Calculated properties

clean m-HfO2(001), surface Hf atom (bonded to 6 O, and to Cl of the adsorbate; 1.0 Å below the adsorbate-free surface's top heavy atom) beside reacted MoO2Cl2 (split into ClMoO2 (on Hf and O) and Cl (on Hf)), coverage 0.95 per nm² | r2SCAN on r2SCAN+rVV10 geometries (remark: the surface is metastable, as it has a lower form; other products may be lower) | Bader charge of Hf (ground state): 2.61 e | Bader charge of Hf (with the core hole, counting its charge): 2.74 e